[transition-state theory on r2SCAN+rVV10] methylated a-SiO2 (SiOCH model) with 2.8 Si-CH3 and 1.4 OH per nm², reaction Mo(PhEt)2 → Mo(PhEt)* + PhEt (Mo(PhEt)2 = bis(ethylbenzene)molybdenum), lateral cell area 1.45 nm², under 10 Pa of gas (remark: this method missed its lab check on sticking probabilities; a higher saddle may lie on the way; a lower path may exist; an approximate top, which may be no true saddle; one patch of a glass that a learned potential made; the saddle covers only part of the step; the saddle may be that of another motion; the slab may have a lower form; with estimated vibrations): log10(r_net / s⁻¹) per site at 150 °C, competing reactions neglected = -24.8, log10(r_net / s⁻¹) per site at 250 °C, competing reactions neglected = -19.8, log10(r_net / s⁻¹) per site at 350 °C, competing reactions neglected = -16.4, log10(r_net / s⁻¹) per site at 450 °C, competing reactions neglected = -14.0